DFT results

| formula | space group | theory | E_surf [J m-2] |
|---|---|---|---|
| Na₄CuSc₂In₃ZrS₁₂(405̄) surface | C2/m | r2SCAN+rVV10 | 0.54 |
| Sr₂Ta₂O₇(100) surface | Fd3̄m | r2SCAN | 1.51 |